| Compound | Space group | Case | Theory | Remark | Result |
|---|---|---|---|---|---|
| a-Al2O3 on a-InGaZn4O7 | - | Al atom (bonded to 4 O at 1.79 to 1.96 Å and 1 S at 2.29 Å; bonded to the added S; 2.2 Å into the amorphous Al2O3 from the interface) at an O vacancy with added S (charge 0; 0.1 Å into the amorphous Al2O3 from the interface) in a stack | PBEsol ΔSCF on HSE06 geometries | atoms' shifts narrowly missed their lab check; one small model of the interface; includes a wider rearrangement of the stack; the frozen core made Al's shifts 12% off in test molecules | Al 2p binding energy shift relative to the average inside the defect-free amorphous Al2O3 -0.36 eV; Al 2p core-level shift in the initial-state approximation, relative to the average for atoms inside the amorphous Al2O3 in the absence of the defect -0.06 eV; Al 2p binding energy shift arising from final-state effects, relative to the average line inside the amorphous Al2O3 in the absence of the defect -0.30 eV |
| cubic yttrium oxide | Ia-3 | aluminum–oxygen defect pair (Al_Y–O_i), charge 0, on the Y site with 6 O at 2.25 to 2.33 Å, atom: Al with 5 O at 1.83 to 2.09 Å, part of the defect | PBEsol ΔSCF on r²SCAN geometries | such values missed their lab check, which had only other elements | ΔEB(Al 2p) relative to Al_Y (q = 0) 0.11 eV |